First-principles data

We ran r2SCAN on CaEuN2 in No. 12 and found that its mass density is 5.23 g cm⁻³, its formation energy ΔE_cp relative to the most competing phases is 10 meV/atom, its cohesive energy per atom is 4.43 eV atom⁻¹ and its DOS(E_F) is 0.13 per eV per atom.